First-principles data

## Pd3Bi (space group I4/mmm)
GGA-PBEsol results
DOS within ~0.2 eV of EF: 0.416 states/eV per atom
⟨vF⟩: 5.386 10⁵ m/s
GH: 31.69 GPa
Young's modulus E in the Hill approximation: 88.88 GPa
elastic stiffness c11: 175.8 GPa
elastic stiffness c12: 140.0 GPa

## TaNbRuCo3 (space group R3m)
LDA results
DOS within ~0.2 eV of EF: 1.472 states/eV per atom
maximum local spin moment: 0.002 μ_B

## Ti2AlC MAX phase, +2% uniaxial strain along [0001]
GGA-PBEsol results
DOS within ~0.2 eV of EF: 0.351 states/eV per atom
energy relative to the unstrained structure: 4.432 meV atom⁻¹
uniaxial stress σ (positive in tension): 5.094 GPa

## ZrSi2 (zirconium disilicide) (space group Cmcm), +2% biaxial strain in the (010) plane, other dimensions held
vdW-DF-cx results
DOS within ~0.2 eV of EF: 0.265 states/eV per atom

## Zr3Rh2Ga4 (space group P-6), at 4 GPa
rVV10 results
DOS within ~0.2 eV of EF: 0.346 states/eV per atom

## TiPt2S2Se4 (space group P-3m1), +2% biaxial strain in the (0001) plane, other dimensions held
vdW-DF3-opt2 results
DOS within ~0.2 eV of EF: 0.343 states/eV per atom

## WTa2S4Se2 (space group P-6m2), -3% biaxial strain in the (0001) plane
rev-vdW-DF2 results
DOS within ~0.2 eV of EF: 0.550 states/eV per atom
energy relative to the unstrained structure: 29.26 meV atom⁻¹
average in-plane stress (σxx + σyy)/2 (tensile > 0): -8.064 GPa

## Ti4GaC2Se (space group P-6m2)
HSE results
DOS within ~0.2 eV of EF: 0.190 states/eV per atom

## D019 Ni3In, spins alternating (0001) planes
OFR2 results
DOS within ~0.2 eV of EF: 1.389 states/eV per atom
maximum local spin moment: 0.000 μ_B
ΔE relative to the ferromagnetic (FM) start: 6.29 meV per Ni atom

## MnVCl4I2 (space group C2/m)
rVV10 results
DOS within ~0.2 eV of EF: 0.611 states/eV per atom
near-EF spin polarization: 63.37 %
maximum local spin moment: 3.568 μ_B

## LaYTi2O6 (space group P4/mmm), on the lattice of LaYSc2O6
GGA-PBEsol results
DOS within ~0.2 eV of EF: 0.460 states/eV per atom

## Y2Hf2Rh3 (space group R-3m)
HSE results
DOS within ~0.2 eV of EF: 0.286 states/eV per atom

## AsTe (space group Fm-3m)
r²SCAN results
DOS within ~0.2 eV of EF: 0.480 states/eV per atom
⟨vF⟩: 15.95 10⁵ m/s

## Mo4AlRuN2 (space group P-6m2), -1.5% uniaxial strain along [11-20], other dimensions held
MS1 results
DOS within ~0.2 eV of EF: 0.589 states/eV per atom

## D022 VPt3 (space group I4/mmm), -0.75% biaxial strain in the (100) plane
r²SCAN results
DOS within ~0.2 eV of EF: 0.767 states/eV per atom
⟨vF⟩: 3.927 10⁵ m/s
near-EF spin polarization: 43.76 %
maximum local spin moment: 1.275 μ_B
energy relative to the unstrained structure: 1.911 meV atom⁻¹
average in-plane stress (σxx + σyy)/2 (tensile > 0): -2.679 GPa
expt.: unstrained VPt3 (phase not stated): ordered moment 1 μB (for V, 1.7 K, atomically ordered)

## Ti4AlGa (space group Cmmm)
r²SCAN results
DOS within ~0.2 eV of EF: 0.545 states/eV per atom